DFT results

crystal & symmetry & functional & calculated energy gap [eV] \\
\hline
Pt2CoPdGe2Si2 & Pm & PBEsol & 0.00 \\